silver indium gallium telluride Ag2InGaTe4 (I-4), (001) surface, outermost layer half a plane of Te, subsurface AgGa, from the bulk band edges | HSE | EA 3.93 eV
β-zirconium oxide phosphate, (100) surface, outermost layer 2 O, subsurface Zr2O5P2, from the bulk band edges | HSE | IP 8.99 eV
BiCu2LaO2Se2 (P4mm), hole trapped by its own lattice distortion | r²SCAN (remark: no self-trapped carrier was found) | E_trap 0.00 eV
Ti4TaN4 (I4/m), (110) surface, ending in TiN over TiN and Ta | r²SCAN | isotropic part of the surface stress tensor (positive for tension) 1.5 N/m